{"formula": "monoclinic Bi2Ga4S9 (100)", "sg": "P21/m", "xc": "r2SCAN+rVV10", "surface energy [J/m²]": 0.48}
{"formula": "hexagonal MgNi2Sb (10-12)", "sg": "P63/mmc", "case": "no spin", "xc": "r²SCAN", "work function [eV]": 4.14}
{"formula": "monoclinic Pd5Se4", "sg": "P21/c", "xc": "r2SCAN+rVV10", "density [g/cm³]": 8.44, "energy above competing phases [meV/atom]": 30, "cohesive energy [eV/atom]": 4.00, "states at Fermi level [per eV per atom]": 0.38}
{"formula": "cubic In7AlAs8", "sg": "F-43m", "xc": "HSE06", "magnetic moment [μB per atom]": 0.00}